{"formula": "Li3Ge", "sg": "Fm-3m", "xc": "PBEsol", "near-Fermi-level density of states (DOS, window half-width ≈ 0.2 eV) [states/eV per atom]": 0.328, "average Fermi velocity [10⁵ m/s]": 7.614, "polycrystalline shear modulus in the Voigt-Reuss-Hill approximation [GPa]": 24.55, "VRH-averaged elastic modulus E [GPa]": 59.53, "elastic stiffness coefficient c11 [GPa]": 47.43, "elastic stiffness coefficient c12 [GPa]": 28.02}